DFT results

crystal; system; theory; remark; result
an adlayer of MoCp on Mo/Si-terminated tetragonal MoSi2(110); 1.61 nm² cell; RPBE//rev-vdW-DF2; "not checked against measurements; at best metastable in rev-vdW-DF2; a forced packing, past saturation"; mean formation energy per adsorbate (5.6 per nm², against Mo(s), CH4(g) and H2(g)) 8.02 eV
layer of I adatoms on the Si-terminated (111) surface of C54-phase TiSi₂; 1.36 nm² cell; rev-vdW-DF2; not checked against measurements; "mean formation energy per adsorbate (0.7 per nm², against I2(g)) -1.34 eV; mean formation energy per adsorbate (2.2 per nm², against I2(g)) -1.34 eV; mean formation energy per adsorbate (3.7 per nm², against I2(g)) -1.35 eV; mean formation energy per adsorbate (4.4 per nm², against I2(g)) -1.35 eV; mean formation energy per adsorbate (5.1 per nm², against I2(g)) -1.27 eV; mean formation energy per adsorbate (5.9 per nm², against I2(g)) -1.23 eV"
layer of adsorbed C5H5 on the Co/Si-terminated CoSi₂(110) slab; 1.21 nm² cell; RPBE//rev-vdW-DF2; not checked against measurements; "mean formation energy per adsorbate (0.8 per nm², against CH4(g) and H2(g)) 6.56 eV; mean formation energy per adsorbate (1.6 per nm², against CH4(g) and H2(g)) 6.78 eV; mean formation energy per adsorbate (2.5 per nm², against CH4(g) and H2(g)) 6.86 eV; mean formation energy per adsorbate (3.3 per nm², against CH4(g) and H2(g)) 7.06 eV; mean formation energy per adsorbate (4.1 per nm², against CH4(g) and H2(g)) 7.35 eV"
atomic Cl adlayer on Co/Si-terminated CoSi(100); 1.17 nm² cell; RPBE//rev-vdW-DF2; not checked against measurements; "mean formation energy per adsorbate (0.9 per nm², against Cl2(g)) -1.71 eV; mean formation energy per adsorbate (3.4 per nm², against Cl2(g)) -1.69 eV; mean formation energy per adsorbate (5.1 per nm², against Cl2(g)) -1.66 eV; mean formation energy per adsorbate (6.0 per nm², against Cl2(g)) -1.53 eV; mean formation energy per adsorbate (6.8 per nm², against Cl2(g)) -1.43 eV"
atomic Ta adlayer on Si-terminated TaSi₂(101̄2); 1.53 nm² cell; rev-vdW-DF2; "not checked against measurements; at best metastable in rev-vdW-DF2; lies above a mixture of thinner and denser layers in rev-vdW-DF2; may be far too high, as forms that rebuild the surface were set aside"; mean formation energy per adsorbate (7.9 per nm², against Ta(s)) 0.52 eV
CH₃O/Mo(321); 1.11 nm² cell; RPBE//rev-vdW-DF2; a forced packing, past saturation; mean formation energy per adsorbate (12.6 per nm², against CH4(g), H2O(g) and H2(g)) 1.38 eV
atomic I adlayer on N/Ti-terminated TiN(100); 1.07 nm² cell; optB88-vdW//rev-vdW-DF2; not checked against measurements; "mean formation energy per adsorbate (6.5 per nm², against I2(g)) -1.49 eV; mean formation energy per adsorbate (7.5 per nm², against I2(g)) -1.37 eV; mean formation energy per adsorbate (8.4 per nm², against I2(g)) -1.22 eV"
OH-covered Al/Rh-terminated RhAl(110); 1.01 nm² cell; r2SCAN+rVV10//rev-vdW-DF2; "not checked against measurements; the surface itself rearranges; may be far too high, as forms that rebuild the surface were set aside"; mean formation energy per adsorbate (15.8 per nm², against H2O(g) and H2(g)) -0.66 eV
Al(CH₃)-covered Al/Sc-terminated Al₃Sc(111); 1.16 nm² cell; r2SCAN+rVV10//rev-vdW-DF2; "not checked against measurements; at best metastable in rev-vdW-DF2; a forced packing, past saturation"; mean formation energy per adsorbate (11.2 per nm², against Al(s), CH4(g) and H2(g)) 0.71 eV
layer of adsorbed CH3C(NCH3)2 on the Al/Ni-terminated NiAl(110) slab; 1.64 nm² cell, Me-amd: N,N'-dimethylacetamidinate; rev-vdW-DF2; not checked against measurements; "mean formation energy per adsorbate (0.6 per nm², against CH4(g), NH3(g) and H2(g)) 3.16 eV; mean formation energy per adsorbate (1.2 per nm², against CH4(g), NH3(g) and H2(g)) 3.17 eV; mean formation energy per adsorbate (1.8 per nm², against CH4(g), NH3(g) and H2(g)) 3.20 eV; mean formation energy per adsorbate (2.4 per nm², against CH4(g), NH3(g) and H2(g)) 3.20 eV; mean formation energy per adsorbate (3.0 per nm², against CH4(g), NH3(g) and H2(g)) 3.26 eV; mean formation energy per adsorbate (3.7 per nm², against CH4(g), NH3(g) and H2(g)) 3.40 eV"
C₂H₅/Ru(101̄1); 0.93 nm² cell; rev-vdW-DF2; "at best metastable in rev-vdW-DF2; a forced packing, past saturation"; mean formation energy per adsorbate (10.8 per nm², against CH4(g) and H2(g)) 2.08 eV
an adlayer of Cp on Al-terminated Al3Ta(110); 1.4 nm² cell; RPBE//rev-vdW-DF2; "not checked against measurements; a forced packing, past saturation"; mean formation energy per adsorbate (5.0 per nm², against CH4(g) and H2(g)) 7.56 eV
an adlayer of atomic I on Si-terminated NiSi2(111); 1.15 nm² cell; rev-vdW-DF2; not checked against measurements; "mean formation energy per adsorbate (6.1 per nm², against I2(g)) -1.19 eV; mean formation energy per adsorbate (6.9 per nm², against I2(g)) -1.14 eV; mean formation energy per adsorbate (7.8 per nm², against I2(g)) -1.12 eV"
CN-covered Si-terminated TiSi(210) surface (cell axes b < c < a); 0.97 nm² cell; r2SCAN+rVV10//rev-vdW-DF2; "not checked against measurements; at best metastable in rev-vdW-DF2; a forced packing, past saturation"; mean formation energy per adsorbate (13.3 per nm², against CH4(g), NH3(g) and H2(g)) 3.69 eV
atomic Br adlayer on Si-terminated Mo₅Si₃(110); 1.01 nm² cell; r2SCAN+rVV10//rev-vdW-DF2; "not checked against measurements; the surface itself rearranges; at best metastable in rev-vdW-DF2"; mean formation energy per adsorbate (10.9 per nm², against Br2(g)) -1.15 eV
an adlayer of SiH on Sc/Si-terminated ScSi(010) (axes c < a < b); 1.16 nm² cell; rev-vdW-DF2; "not checked against measurements; the program warned about an electronic state"; "mean formation energy per adsorbate (12.0 per nm², against SiH4(g) and H2(g)) -0.20 eV; mean formation energy per adsorbate (13.8 per nm², against SiH4(g) and H2(g)) -0.09 eV"